Simulation summary

Compound & Space group & Case & Method & Remark & Result \\
\hline
gaseous Ru(CO)2(tBu-dad) & - & name: dicarbonyl(1,4-di-tert-butyl-1,4-diazabutadiene)ruthenium & binary-encounter-Bethe (BEB) theory on G0W0 levels//ωB97X-D3(BJ) & not checked against measurements; a ground state's spin is unsure & electron-impact ionization rate coefficient (Maxwellian electrons, kT = 2 eV) 2e-15 m³/s; electron-impact ionization rate coefficient (Maxwellian electrons, kT = 3 eV) 1.2e-14 m³/s; electron-impact ionization rate coefficient (Maxwellian electrons, kT = 5 eV) 6.6e-14 m³/s; electron-impact ionization rate coefficient (Maxwellian electrons, kT = 10 eV) 3.2e-13 m³/s \\
bare (0001) face of beta-Si$_{3}$N$_{4}$ & - & Ti atom (bonded to 4 O, and to N of the surface) of intact adsorbed Ti(OiPr)4, surface coverage 0.67 nm⁻² & HSE06 ΔSCF on r2SCAN+rVV10 geometries & its lab check passed, but had no case like this; the surface is metastable, as it has a lower form; its calibration, in a metal, may not carry over; less sure, as electrons probably drifted into a level that the hole pulls down; less sure for a transition metal in a compound & core-level Ti 2p3/2 binding energy (from the vacuum level of the adsorbate-free surface, calibrated to one measured line) 463.36 eV \\
adsorbate-free Cu(110) & - & C atom (in C2H6N; bonded to 3 H and N; one of 2 alike) of the adsorbed product of the step SiMe3(NMe2) → SiMe3* + NMe2*, surface coverage 0.93 nm⁻² & RPBE ΔSCF on r2SCAN+rVV10 geometries & not checked against measurements; the product may have lower forms & core-level C 1s binding-energy shift (relative to C bonded to 3 H and N in gaseous SiMe3(NMe2), after adding the adsorbate-free surface's work function) -1.91 eV \\
amorphous indium gallium zinc oxide with an atomic ratio of In:Ga:Zn = 1:2:1 & - & O atom (bonded to 2 Ga and 1 Zn; 3.98 Å from the defect) at interstitial H (charge +1; as a hydroxyl; nearest metals Ga at 2.4 Å, Zn at 2.6 Å, Ga at 2.7 Å, Ga at 3.3 Å and In at 3.4 Å) & r2SCAN meta-GGA & not checked against measurements; a learned potential made the glass; without the cell's charged background, about 0.2 eV higher per unit of positive charge; with the core hole its sign may differ & initial-state O 1s binding-energy shift (relative to its element's mean in the defect-free film) -0.01 eV; initial-state O 1s binding-energy shift (relative to the same atom without the defect) -0.01 eV \\
B$_{2}$Ta & #191 & - & r2SCAN meta-GGA & - & mean Bader charge of B -0.77 e \\
H loss from Si$_{2}$H$_{6}$* to give SiH$_{3}$SiH$_{2}$* and H* on the Si-terminated (110) facet of Mo$_{3}$Si already carrying 17.0 O adatoms per nm² & - & surface cell area 1.35 nm² & rev-vdW-DF2 & this method missed its lab check on clean surfaces' barriers; the surface itself rearranges; the layer rearranges into a lower form than its reference; it may split as it lands; the layer has a lower arrangement that the search missed; the barrier may be too high, as the path starts above the reactants' lowest state; counts from the reactant's rearranged layer; the top may be too high, as its layer is in a higher form than the reactant's; the search may have missed a lower arrangement of the layer; may include a further rebuilding of the surface & activation barrier from the adsorbed reactant 4.24 eV \\
wurtzite ZnO with Sc on 8.33% of the cation sites and compensating vacancies on 4.17% of the cation sites & - & stress-free, one quasi-random Zn42Sc4O48 cell, uniform polarization reversal through the layered hexagonal structure & DFT (PBEsol) & the same calculation in r2SCAN+rVV10 missed its lab check; real films switch at far lower fields & intrinsic coercive field from the path's steepest slope (forward) 11.2 MV/cm; intrinsic coercive field from the path's steepest slope (backward) 11.3 MV/cm \\
Ru & #194 & atomic B adsorbate on the (0001)-oriented surface, unreconstructed, with the B step (close-packed, with a triangular microfacet), on the vicinal (01-19) surface with terraces 10.5 Å wide on average, between A and B steps in turn, one B per 8.1 Å of step & RPBE on rescaled PBEsol geometries & the same calculation in r2SCAN+rVV10 missed its lab check & binding energy to the step (from its best terrace site to its best step site, positive if it gathers at steps) 0.23 eV; change in the step energy per length (on moving the B from the terrace to the step) -28 meV/Å; log10 of the ratio of its best step site's occupancy to its best terrace site's (dilute Boltzmann estimate at 25 °C) 3.9; log10 of the ratio of its best step site's occupancy to its best terrace site's (dilute Boltzmann estimate at 200 °C) 2.4; log10 of the ratio of its best step site's occupancy to its best terrace site's (dilute Boltzmann estimate at 400 °C) 1.7 \\
Al$_{3}$GaP$_{4}$ & #215 & barium-for-gallium substitution (Ba$_{Ga}$), ordered phase of the alloy & r2SCAN meta-GGA & this charge state isn't settled & distance from the Ba atom to its nearest neighbour, P (charge +1) 2.80 Å; displacement of the Ba atom from the lattice site (charge +1) 0.83 Å \\
monoclinic HfO$_{2}$ & #14 & lanthanum–tantalum defect pair (La$_{Hf}$–Ta$_{Hf}$), charge -1, spin 1/2, about C1 symmetry, nucleus: O with 1 Hf at 2.01 Å, 1 Ta at 2.02 Å and 1 La at 2.40 Å, 2.02 Å from the atom with the most spin & DD-PBE0 on HSE06 geometries & - & isotropic ¹⁷O hyperfine coupling a 4.51 MHz; axial ¹⁷O hyperfine coupling b (A∥ = a + 2b) -3.74 MHz; quadrupole coupling eQVzz/h of ¹⁷O -2.16 MHz; net spin on the atom (in its Voronoi cell) 0.040 electrons \\
adsorbate-free W(110) & - & C atom (in C12H30MoN4; bonded to 3 H and N; one of 4 alike) of reacted Mo(NtBu)2(NMe2)2 (split into C10H24MoN3 (on W) and C2H6N (on W)), surface coverage 0.67 nm⁻² & r2SCAN+rVV10 & other products may be lower & shortest bond length C-H 1.09 Å; longest bond length C-H 1.11 Å; bond length C-N 1.46 Å; height above the adsorbate-free surface's top heavy atom 2.9 Å \\
P6₃mc phase of InN with 1.39% of its nitrogen atoms replaced by selenium (4.5×10²⁰ cm⁻³) & - & periodic dopants in the neutral charge state, lattice vectors of the r2SCAN-relaxed undoped host, spin-orbit effects omitted & LAK on r2SCAN geometries & not checked against measurements & band velocity relative to the undoped band's (corrected for the array's band folding, at the Fermi surface) 1; spectral weight kept by the unfolded band (at the Fermi surface) 99 %; share of the band on Se (at the Fermi surface) 0.5 %; share of the band on the replaced atom before doping (at the Fermi surface) 0.8 % \\